Calculated properties

formula, symmetry, case, theory, total spin magnetic moment of the cell [μ_B], largest single-site spin moment (m_max) [μ_B]
NaBiTi2O6, C2/m, "N substituting for O (3-fold site), 1 in 18", r2SCAN, 1, 0.326
NiO, No. 166, "neutral H_i, 28-atom supercell", PBEsol+U, 1, 1.675